NaCr(CO3)(PO4) in P2_1, No. 4
functional: r2SCAN+U
μ_Cr: 1.73 μ_B